Computed values

Mn4HgSTe4 in R3m, #160, constrained to the Mg4HgSTe4 lattice by HSE12 -> net magnetic moment μ 2.00 μ_B/atom
CaTiN2 in Pmmn by PBEsol+SOC (remark: doubtful: it includes the strain energy of another functional's geometry) -> ΔEf -1.55 eV atom⁻¹